The band of the bend of OH bonded to Si (mixed with the Si-O stretch of OH bonded to Si; the lower in wavenumber of 2 such; one mode per cell) at the reacting site after the step O-Hf(C5H5)(OH)2* + H2O → O-Hf(OH)3* + CpH (earlier: HfCp(NMe2)3 binds at O-H and loses NMe2 as HNMe2, then H2O replaces the grafted group's NMe2 with OH, releasing HNMe2 (twice)) on α-cristobalite SiO2(101) surface with 4.9 single silanol groups per nm² (1.6 nm² supercell) was studied in r2SCAN+rVV10 (remark: such values missed their lab check in r2SCAN+rVV10; the product may have lower forms), where its harmonic normal-mode frequency equals 987 1/cm.